DFT results

* amorphous Ta0.6Zr0.4O2.3 on GaN: r2SCAN meta-GGA (remark: a learned potential made the glass) insulator density 6.41 g/cm³, insulator's optical permittivity 4.08
* a-Al0.9Sc0.1O0.91N0.39/4H-SiC: r2SCAN meta-GGA (remark: a learned potential made the glass) insulator density 2.99 g/cm³, insulator's optical permittivity 3.32
* amorphous Zn0.8Si0.2O1.2 on 4H-SiC: r2SCAN meta-GGA (remark: a learned potential made the glass) insulator density 4.52 g/cm³, insulator's optical permittivity 3.34
* a-Ti0.9Ga0.1O1.95/GaN: r2SCAN meta-GGA (remark: a learned potential made the glass) insulator density 3.49 g/cm³, insulator's optical permittivity 4.62